YScSbAsO8 [I-4m2] / r²SCAN / largest normal-mode wavenumber at the simulation cell's Brillouin-zone center 900.8 cm⁻¹ / mixing energy relative to YScAs2O8 and YScSb2O8 in the I-4m2 structure -10.13 meV per atom
SrCu2Al [C2/m] / r²SCAN / largest normal-mode wavenumber at the simulation cell's Brillouin-zone center 326.3 cm⁻¹
NaCl-type ScP / PBEsol / largest normal-mode wavenumber at the simulation cell's Brillouin-zone center 330.8 cm⁻¹
orthorhombic Sr5CaGeO8 [Immm] / r²SCAN / largest normal-mode wavenumber at the simulation cell's Brillouin-zone center 503.1 cm⁻¹ / mixing energy relative to Ca6GeO8 and Sr6GeO8 in the Fm-3m structure 14.02 meV per atom
orthorhombic Fr2Mn2BrCl5 [Amm2] / HSE06 (remark: not the ground state) / largest normal-mode wavenumber at the simulation cell's Brillouin-zone center 265.6 cm⁻¹ / maximum local spin moment 4.611 μ_B / mixing energy relative to FrMnCl3 and FrMnBr3 in the P63/mmc structure 1.609 meV per atom
monoclinic Te2AsPI2 [Pm] / rVV10 / largest normal-mode wavenumber at the simulation cell's Brillouin-zone center 256.8 cm⁻¹ / mixing energy relative to TeAsI and TePI in the P3m1 structure -1.362 meV per atom
pyrite-type TiO2 / PET-MAD-S 1.6 (machine-learned potential) / largest normal-mode wavenumber at the simulation cell's Brillouin-zone center 683.7 cm⁻¹
triclinic Na3LiH4Se4 [P1] / r²SCAN / largest normal-mode wavenumber at the simulation cell's Brillouin-zone center 2389 cm⁻¹ / mixing energy relative to LiHSe and NaHSe in the Cc structure 6.277 meV per atom
orthorhombic ScIn3O6 [Pmn21] / r²SCAN / largest normal-mode wavenumber at the simulation cell's Brillouin-zone center 631.5 cm⁻¹
tetragonal Tl2PtBr5Cl [I4mm] / PBEsol / largest normal-mode wavenumber at the simulation cell's Brillouin-zone center 318.3 cm⁻¹
Ge2SnS2Te [Cm] / r²SCAN (remark: doubtful: it relaxed to a cell whose proportions differ from the given one's by over 8%) / largest normal-mode wavenumber at the simulation cell's Brillouin-zone center 252.4 cm⁻¹
monoclinic Sr6Bi3I2Br [C2/m] / HSE06 / largest normal-mode wavenumber at the simulation cell's Brillouin-zone center 132.9 cm⁻¹ / mixing energy relative to Sr2BiI and Sr2BiBr in the R-3m structure 3.538 meV per atom